DFT results

a mean-field microkinetic model on rev-vdW-DF2 (worse than guessing on published processes) run on thermal ALD of Ni2Si on Ni-terminated δ-Ni2Si(100) (axes b < a < c) from Ni(iPr-dad)2, then SiH3Cl, doses: 10 Pa for 2 s then 100 Pa for 10 s, with 5 s purges, iPr-dad: 1,4-diisopropyl-1,4-diazabutadiene (remark: this model missed its lab check; growth from the precursor alone may be false; the model has no sink for the precursor's carbon, so any that stays limits growth; some by-products' volatility is assumed; saturation is unsure, as dense layers rebuild the surface; no growth of Ni2Si, with solid C favoured; that may be false, as this functional puts deposition too far uphill) finished: net Ni growth per cycle (100 °C) = 0.00 atoms/nm², net Si growth per cycle (100 °C) = 0.00 atoms/nm²
a mean-field microkinetic model on optB88-vdW//rev-vdW-DF2 (worse than guessing on published processes) run on thermal ALD of NiSi2 on Si-terminated NiSi2(111) using Ni(allyl)Cp followed by SiH2I2, doses: 10 Pa for 2 s then 100 Pa for 10 s, with 5 s purges (remark: this model missed its lab check; growth from the precursor alone may be false; the model has no sink for the precursor's carbon, so any that stays limits growth; some by-products' volatility is assumed; self-limited growth) finished: net Ni growth per cycle (400 °C) = 7.5 atoms/nm², net Si growth per cycle (400 °C) = 15 atoms/nm²
a mean-field microkinetic model on rev-vdW-DF2 (worse than guessing on published processes) run on thermal ALD of NiSi on Ni/Si-terminated NiSi(111) from Ni(iPr-dad)2, then SiH2Cl2, doses: 10 Pa for 2 s then 100 Pa for 10 s, with 5 s purges, iPr-dad: 1,4-diisopropyl-1,4-diazabutadiene (remark: this model missed its lab check; growth from the precursor alone may be false; the model has no sink for the precursor's carbon, so any that stays limits growth; some by-products' volatility is assumed; no growth of NiSi, with solid C favoured; that may be false, as this functional puts deposition too far uphill) finished: net Ni growth per cycle (200 °C) = 0.00 atoms/nm², net Si growth per cycle (200 °C) = 0.00 atoms/nm²